Task: estimate the r2SCAN result for YNiGa₂ (R3̄m) (on the lattice of YNiSi2).
Answer: resistivity times mean free path, ρλ (in the basal plane) 10.16 10⁻¹⁶ Ω m² and resistivity times mean free path, ρλ (along c) 29.43 10⁻¹⁶ Ω m²

Task: estimate the HSE06 result for TaPt₅ (Cmmm) (remark: without LO-TO splitting).
Answer: highest zone-center phonon frequency 182 cm-1

Task: estimate the HSE06 result for Li₂ScO₆Cl (R3̄).
Answer: density 3.525 g/cm³, mean distance to the nearest neighbour 1.760 Å, lattice constant a 5.015 Å, lattice constant c 12.35 Å and mean distance from the Li site to its 3 nearest neighbours 2.004 Å

Task: estimate the PET-OMat-S (machine-learned potential) result for In₃GaP₃Sb (R3m) (+1.5% uniaxial strain along [1-100]).
Answer: energy relative to the unstrained cell 1.576 meV/atom and uniaxial stress, positive in tension 1.230 GPa

Task: estimate the PBE0 result for Sc3In2Al2N7 (R-3m) (-2% biaxial strain in the (0001) plane).
Answer: volume 10.4 Å³/atom

Task: estimate the r2SCAN result for Al2TaNbS8 (Immm).
Answer: density 4.060 g/cm³, mean distance to the nearest neighbour 2.371 Å, lattice constant a 6.929 Å, lattice constant b 8.049 Å, lattice constant c 8.571 Å and mean distance from the S site to its 3 nearest neighbours 2.427 Å

Q: What does HSE06 give for PbMn2O6 (P-31m) (remark: not the ground state)?
A: The theoretical band gap is 1.87 eV.

Task: estimate the PBEsol+DMFT result for Nb₂Pd (C2/m).
Answer: theoretical band gap 0.00 eV